Calculated properties

Compound & Case & measured & Method & c [Å] & Density [g/cm³] & Average nearest-neighbor distance [Å] & Minimum first-shell coordination distance d_min of Hg [Å] & Maximum first-shell bond length around mercury [Å] & ε⊥ (normal to the (11-20) plane) [%] \\
\hline
α-mercuric sulfide & +0.75% biaxial strain parallel to (11-20) & unstrained HgS (cinnabar type (B9), P3121): a = 4.16, c = 9.52 Å; unstrained HgS (cinnabar, P3121): density 8.1 g/cm³ & HSE06+D3 & 9.691 & 7.512 & 2.365 & 2.364 & 2.365 & -0.330 \\